{"formula": "amorphous InGaZnO₄", "case": "Zn atom (bonded to 4 O; 3.84 Å from the defect) at interstitial H (charge +1; as a hydroxyl; nearest metals Zn at 2.4 Å, Zn at 2.5 Å, Zn at 2.6 Å, In at 2.7 Å and Zn at 2.9 Å)", "xc": "r²SCAN", "remark": "not checked against measurements; a learned potential made the glass; includes a lasting rearrangement of the glass; without the cell's charged background, about 0.2 eV higher per unit of positive charge; with the core hole its sign may differ", "Zn 1s binding energy shift in the initial-state approximation, relative to the Zn mean in the pristine film [eV]": -0.10, "defect-induced initial-state shift in the Zn 1s binding energy of the same atom [eV]": -0.02}